Computed values

vdW-DF-cx run on hexagonal ZrNi2Si (P63/mmc) (remark: doubtful: the differences between the cells may be largely numerical noise or rounding) finished: density of electronic states g(E) within roughly 0.2 eV on either side of the Fermi level = 0.707 states/eV per atom
r²SCAN+rVV10 run on Pd6SbTe2 (I4mm), -0.5% biaxial strain in the (001) plane finished: density of electronic states g(E) within roughly 0.2 eV on either side of the Fermi level = 0.531 states/eV per atom, total energy per atom referenced to zero strain = 0.581 meV atom⁻¹, mean in-plane stress (negative in compression) = -0.519 GPa